* Mg₂Pb₄Se₅Te (P3m1): PBEsol formation energy -0.54 eV per atom